{"formula": "Zn₃WO₅", "sg": "P6̄2c", "xc": "r2SCAN meta-GGA", "volume per atom [Å^3/atom]": 13.0}
{"formula": "NiFeAl₂S₅", "sg": "Pnma", "xc": "r²SCAN+rVV10", "total magnetic moment per atom [μB per atom]": 0.00}
{"formula": "ZnSb₂Te₄", "sg": "P3̄m1", "xc": "HSEsol", "total magnetic moment per atom [μB per atom]": 0.00}
{"formula": "NbRuWTe6", "sg": "P21", "xc": "r²SCAN+rVV10", "formation energy from the elements [eV atom⁻¹]": -0.30}
{"formula": "Zr₂RuO₆", "sg": "Pca2₁", "xc": "r2SCAN meta-GGA", "formation energy from the elements [eV atom⁻¹]": -2.83}
{"formula": "Fe₂Ga₂Te₅", "sg": "Pmn2₁", "xc": "r²SCAN+rVV10", "formation energy from the elements [eV atom⁻¹]": -0.23}
{"formula": "ScTaFe₄Al₂", "sg": "P4/mmm", "xc": "r2SCAN meta-GGA", "total magnetic moment per atom [μB per atom]": 0.00}
{"formula": "TaPtTe3", "sg": "P21/c", "xc": "r²SCAN+rVV10", "total magnetic moment per atom [μB per atom]": 0.00}